Calculated properties

When Rh(acac)3/Rh(100) (acac: acetylacetonate) is calculated with detailed balance with unit sticking on r²SCAN+rVV10//rev-vdW-DF2 (remark: the same calculation in rev-vdW-DF2 missed its lab check on binding energies), the log10(k$_{d}$/s⁻¹) for desorption at 200 °C is -18.3, the log10(k$_{d}$/s⁻¹) for desorption at 300 °C is -11.2 and the log10(k$_{d}$/s⁻¹) for desorption at 400 °C is -6.4. When Al(iPr-amd)(CH3)2 adsorbed on Al-terminated NiAl(100) (iPr-amd: N,N'-diisopropylacetamidinate) is calculated with detailed balance with unit sticking on optB88-vdW//rev-vdW-DF2 (remark: the same calculation in rev-vdW-DF2 missed its lab check on binding energies; some starts fell apart, so it may be short-lived), the log10(k$_{d}$/s⁻¹) for desorption at 200 °C is -2.7, the log10(k$_{d}$/s⁻¹) for desorption at 300 °C is 1.6 and the log10(k$_{d}$/s⁻¹) for desorption at 400 °C is 4.6.